{"formula": "bare Ge(100), with buckled dimers (p(2×2))", "case": "surface Ge atom (bonded to 3 Ge, and to C of the adsorbate; 0.6 Å below the adsorbate-free surface's top heavy atom) beside reacted Mo(CO)6 (split into C5MoO5 (on Ge) and CO (on Ge)), coverage 0.78 per nm²", "xc": "HSE06 ΔSCF on r2SCAN+rVV10 geometries", "remark": "its lab check passed, but had no case like this; a 3p hole stands in for the 3d one; other products may be lower", "Ge 3d5/2 binding energy (referenced to the vacuum level of the adsorbate-free surface, calibrated to one measured line) [eV]": 34.47, "Ge 3d5/2 chemical shift referenced to the substrate's own Ge 3d5/2 line [eV]": 0.65}